{"compound": "amorphous InGaZnO4", "system": "In atom (bonded to 5 O; to 6 O without the defect; 2.87 Å from the defect) at an O vacancy (charge +2; the missing O was bonded to 3 In and 1 Ga; nearest metals In at 2.2 Å, Ga at 2.2 Å, In at 2.4 Å, In at 2.9 Å and Zn at 3.5 Å)", "method": "r²SCAN", "remark": "not checked against measurements; a learned potential made the glass; without the cell's charged background, about 0.2 eV higher per unit of positive charge; with the core hole its sign may differ", "initial-state In 1s core-level shift (CLS) from the mean In binding energy in the defect-free film [eV]": 0.47, "In 1s binding energy shift in the initial-state approximation, relative to the same atom without the defect [eV]": 0.12}